{"compound": "Janus PtSSe", "method": "LDA", "average Fermi velocity [10⁵ m/s]": 4.220}
{"compound": "HfO₄V", "space_group": "No. 119", "method": "GGA-PBE", "maximum spin magnetic moment on a single atom [Bohr magnetons]": 1.180}